1. Ga dangling bond (backed by three N) with added OH near the interface of Al2O3 on Al0.25Ga0.75N(0001), depth 0.8 Å in the Al0.25Ga0.75N, Ga-polar (0001) face against Al2O3, interface 1: r²SCAN (remark: one site in one model; the passivant also bonds to other atoms; this method missed its lab check) O–H bond length in charge state 0 0.961 angstrom, harmonic O-H stretch wavenumber, charge state 0 3795 cm-1, anharmonic O-H stretch LVM frequency, charge state 0 3618 cm-1, harmonic O–deuterium stretch wavenumber, q = 0 2763 cm-1, anharmonically corrected O-D stretch wavenumber for charge state 0 2668 cm-1